First-principles data

[PBEsol ΔSCF on r2SCAN+rVV10 geometries] pristine TiN(100), surface Ti atom (bonded to 5 N, and to Cl of the adsorbate; level with the adsorbate-free surface's top heavy atom; one of 5 alike) beside the adsorbed product of the step WCl5 → WCl4* + Cl*, θ = 0.86 nm⁻² (remark: its lab check passed, but had no case like this; may be in another magnetic state; its calibration, in a metal, may not carry over; the product may have lower forms): core-level Ti 2p3/2 binding energy (from the Fermi level, calibrated to one measured line) = 454.93 eV
[RPBE ΔSCF on r2SCAN+rVV10 geometries] adsorbate-free Ti (0001) facet, surface Ti atom (bonded to 9 Ti, and to N of the adsorbate; level with the adsorbate-free surface's top heavy atom; one of 2 alike) beside the adsorbed product of the step NH3 → NH2* + H* (NH3 dissociates at a bond to H), θ = 0.84 nm⁻² (remark: its lab check passed, but had no case like this; the product may have lower forms): core-level Ti 2p3/2 binding energy (from the Fermi level, calibrated to one measured line) = 453.77 eV, core-level Ti 2p3/2 binding-energy shift (relative to the substrate's own line) = 0.03 eV
[PBEsol ΔSCF on r2SCAN+rVV10 geometries] hydroxylated rutile SnO2(110), with 4.7 terminal OH and 4.7 bridging OH per nm², Ti atom (in Cl3Ti; bonded to 3 Cl, and to 2 O of the surface) of the adsorbed product of the step O-H* + TiCl4 → O-TiCl3* + HCl, coverage 0.78 per nm² (remark: its lab check passed, but had no case like this; its calibration, in a metal, may not carry over; the product may have lower forms; less sure for a transition metal in a compound): core-level Ti 2p3/2 binding energy (from the vacuum level of the adsorbate-free surface, calibrated to one measured line) = 462.31 eV
[LAK ΔSCF on r2SCAN geometries] monoclinic HfO2(010) sandwiched between TiN(001) electrodes, Ti atom (bonded to 5 N at 2.06 to 2.12 Å; 2.2 Å from the defect's centre; 2.1 Å into the electrode from the electrode's outer plane) at an N vacancy (4.2 Å into the electrode from the electrode's outer plane) in a stack (remark: atoms' shifts narrowly missed their lab check; one small model of the interface; the stack has a lower, rebuilt form): core-level Ti 2p3/2 binding energy (from the Fermi level, calibrated to one measured line) = 454.60 eV, core-level Ti 2p binding-energy shift (relative to the mean line inside the electrode without the defect) = -0.37 eV